Simulation summary

Task: estimate the HSE06 ΔSCF on r2SCAN+rVV10 geometries result for a surface Hf atom (bonded to 6 O, and to Cl of the adsorbate; 1.9 Å below the adsorbate-free surface's top heavy atom; one of 2 alike) beside intact adsorbed PCl3 on OH-terminated m-HfO₂(1̄11) (terminal OH: 2.3 nm⁻², bridging OH: 2.3 nm⁻²) (coverage 0.76 per nm²) (remark: its lab check passed, but had no case like this; its calibration, in a metal, may not carry over; at best metastable, as a reacted form is lower; less sure for a transition metal in a compound).
Answer: Hf 4f7/2 core-level binding energy (CLBE, from the surface's pre-adsorption vacuum level, aligned to one measured peak) 21.48 eV